First-principles data

We ran LAK on r²SCAN geometries on an In atom (bonded to 6 O at 2.08 to 2.51 Å) in amorphous In-Zn oxide (In:Zn = 2:1) (defect-free, quenched sample 6) (remark: such values missed their lab check, which had only other elements; a learned potential made the glass) and found that its C_Q(¹¹⁵In) is -305 MHz. We ran HSE06 on r²SCAN geometries on an In atom (bonded to 4 O; to 6 O without the defect; 3.59 Å from the defect) at an O vacancy holding two H (charge 0; as two H on metals; the missing O was bonded to 2 In and 2 Ga; nearest metals Ga at 1.6 Å, Ga at 1.9 Å, In at 2.9 Å, In at 3.4 Å and In at 3.5 Å) in a-InGaZnO (In:Ga:Zn = 3:2:1) (remark: such values missed their lab check, which had only other elements; a learned potential made the glass; includes a lasting rearrangement of the glass) and found that its C_Q(¹¹⁵In) is 263 MHz. When an In atom (bonded to 6 O; 2.54 Å from the defect) at interstitial H (charge +1; as a hydroxyl; nearest metals In at 2.5 Å, In at 2.6 Å, In at 2.8 Å, Ga at 2.9 Å and In at 3.0 Å) in amorphous indium-gallium oxide (2:1 In:Ga) is calculated with r2SCAN (remark: such values missed their lab check, which had only other elements; a learned potential made the glass; includes a lasting rearrangement of the glass; the sign means little, as η is near 1), the C_Q(¹¹⁵In) is -112 MHz and the electric-field-gradient (EFG) asymmetry η is 0.93. When an In atom (with a share of the trapped electrons; neighbours O at 2.11 and 2.16 Å; nearest metal Ga at 3.18 Å; 2.97 Å from the defect) at interstitial H (charge -1; as a hydroxyl; nearest metals Ga at 2.3 Å, Zn at 2.4 Å, In at 3.0 Å, Ga at 3.1 Å and In at 3.1 Å) in a-InGaZnO (In:Ga:Zn = 1:1:2) is calculated with LAK on r²SCAN geometries (remark: such values missed their lab check, which had only other elements; a learned potential made the glass; it may ionize in a larger cell; metals trap two of the electrons, and in HSE06 such forms are almost never as stable as charge +1; the sign means little, as η is near 1), the C_Q(¹¹⁵In) is 420 MHz and the electric-field-gradient (EFG) asymmetry η is 0.95.